The (11-20) surface of PtCuAl₄ (R-3m) (thickness t = 4.1 Å) was studied in r²SCAN, where its specific surface energy equals 1.47 J m⁻². The (110) surface of MgCrO₄ (I4₁/amd) (thickness t = 7.0 Å) was studied in r²SCAN (remark: doubtful), where its specific surface energy equals 0.71 J m⁻². The (11-20) surface of In₃Al₂P₄As (R3m) (thickness t = 8.1 Å) was studied in LDA, where its specific surface energy equals 0.78 J m⁻². Within PET-OMAD-S (machine-learned potential), the (10-10) surface of ordered Cs₀.₅Rb₀.₅Cl (P-3m1) (thickness t = 12.0 Å) is found to have a specific surface energy of 0.15 J m⁻². Within PBEsol, the (11-20) surface of InGaPAs (R3m) (thickness t = 6.2 Å) (remark: doubtful: it includes the strain energy of another functional's geometry) is found to have a specific surface energy of 0.74 J m⁻². Within PBEsol, the (100) surface of NaZnP (P4/nmm) (thickness t = 10.0 Å) is found to have a specific surface energy of 0.62 J m⁻². Within PET-OMat-S (machine-learned potential), the (10-10) surface of Pb₂SnSeTe₂ (P-3m1) (thickness t = 11.8 Å) is found to have a specific surface energy of 0.31 J m⁻². Within PBE, the (100) surface of ordered In₀.₂Al₀.₈Sb (Imm2) (thickness t = 6.7 Å) is found to have a specific surface energy of 0.53 J m⁻². Within PBEsol, the (010) surface of TiIrSi2 (P21/m) (8.0 Å film) is found to have a specific surface energy of 1.55 J m⁻². Within LDA, the (010) surface of M'-YTaO₄ (thickness t = 11.1 Å) (remark: doubtful: it includes the strain energy of another functional's geometry) is found to have a specific surface energy of 1.01 J m⁻². Within r²SCAN, the (10-10) surface of PdNiSi (P-62m) (thickness t = 5.3 Å) (remark: doubtful: it includes the strain energy of another functional's geometry) is found to have a specific surface energy of 1.88 J m⁻². Within PET-MAD-S 1.6 (machine-learned potential), the (001) surface of eta-AuSn4 (Ccce) (6.7 Å film) is found to have a specific surface energy of 0.41 J m⁻². The (11-20) surface of GaAlN2 (P3m1) (7.9 Å film) was studied in PBEsol, where its specific surface energy equals 2.13 J m⁻². The (10-10) surface of wurtzite InP (P6₃mc) (thickness t = 14.6 Å) was studied in PBEsol+D3(BJ) (remark: doubtful: it includes the strain energy of another functional's geometry), where its specific surface energy equals 0.82 J m⁻². Experiment gives InP (F-43m) a surface energy of 0.86 J/m² ((110) face, fracture surface energy). Within PBEsol, the (111) surface of body-centered cubic Ta (thickness t = 4.7 Å) is found to have a specific surface energy of 3.03 J m⁻². In the lab, Ta (bcc, Im-3m) shows a mean surface energy of 2.8 J/m². Within PBE, the (11-20) surface of B₃P₂Sb (P3m1) (thickness t = 6.8 Å) is found to have a specific surface energy of 1.18 J m⁻². Within LAK, the (100) surface of Ag₂GeS₃ (Cmc2₁) (thickness t = 5.8 Å) (remark: doubtful: it includes the strain energy of another functional's geometry) is found to have a specific surface energy of 0.23 J m⁻². Within r²SCAN, the (100) surface of Ni₂InBi (Pmn2₁) (thickness t = 6.0 Å) (remark: doubtful: it includes the strain energy of another functional's geometry) is found to have a specific surface energy of 0.95 J m⁻². Within PBE+rVV10L, the (001) surface of pyrite-type PdSe₂ (thickness t = 12.5 Å) (remark: doubtful: it includes the strain energy of another functional's geometry) is found to have a specific surface energy of 0.47 J m⁻². The (100) surface of ordered Ta₀.₅Nb₀.₅P (Imm2) (thickness t = 10.0 Å) was studied in MACE-MPA-0 (machine-learned potential), where its specific surface energy equals 2.07 J m⁻². Within PBE, the (010) surface of PtNiGe₂ (P2₁/m) (thickness t = 5.5 Å) is found to have a specific surface energy of 1.22 J m⁻². Within SevenNet-l3i5+D3(BJ) (machine-learned potential), the (100) surface of tetragonal LaOCl (P4/nmm) (8.3 Å film) is found to have a specific surface energy of 0.82 J m⁻². Within PBE, the (110) surface of Fe₂PtPd (Pmmm) (thickness t = 4.3 Å) (remark: doubtful: it includes the strain energy of another functional's geometry) is found to have a specific surface energy of 1.62 J m⁻². The (001) surface of TiVSi4 (P2/c) (11.5 Å film) was studied in MACE-MPA-0 (machine-learned potential), where its specific surface energy equals 2.03 J m⁻². Within PBEsol, the (110) surface of B2 NiAl (Pm-3m) (thickness t = 18.2 Å) is found to have a specific surface energy of 1.80 J m⁻². The (110) surface of PdPtS₂ (Pmm2) (thickness t = 6.0 Å) was studied in PET-OMAD-S (machine-learned potential), where its specific surface energy equals 0.73 J m⁻². The (010) surface of orthorhombic PtSi (Pnma) (thickness t = 7.2 Å) was studied in PBE (remark: doubtful: it includes the strain energy of another functional's geometry), where its specific surface energy equals 1.44 J m⁻². Within r2SCAN+D3(BJ)-ATM, the (100) surface of HfTiGeSi₃ (C2) (thickness t = 6.5 Å) is found to have a specific surface energy of 1.98 J m⁻². Within r²SCAN, the (010) surface of Sn₂Si₃C₂Ge₃ (Cm) (thickness t = 3.8 Å) (remark: doubtful: it includes the strain energy of another functional's geometry) is found to have a specific surface energy of 0.76 J m⁻². The (100) surface of PdSeS (Pca2₁) (thickness t = 11.7 Å) was studied in PBE, where its specific surface energy equals 0.46 J m⁻². The (11-20) surface of MgZnSSe (P3m1) (8.1 Å film) was studied in PET-MAD-S 1.6 (machine-learned potential), where its specific surface energy equals 0.41 J m⁻². Within r²SCAN, the (10-10) surface of Hf₃CN₂ (P6₃22) (thickness t = 14.2 Å) (remark: doubtful: it includes the strain energy of another functional's geometry) is found to have a specific surface energy of 3.27 J m⁻².